Calculated properties

Ag2Sn2Ge3P6 [I-42m], temperature: 300, bands: hse06, carriers: holes, doping: 19; phonons at Γ and the response to a field (r2SCAN); static relative permittivity supplied to AMSET 17.5; ħω_po 25 meV
MgVO2(110) surface [P4/mmm]; r2SCAN+U; E_vac − E_VBM 2.04 eV
Li4Al20O31 [R3]; r²SCAN; ρ 3.58 g cm⁻³; decomposition energy (negative if stable) 33 meV/atom; crystal binding energy relative to isolated atoms 6.18 eV/atom
Ba2GaN2 [I4/mmm], (105) surface; r2SCAN+rVV10; surface formation energy 0.43 J/m²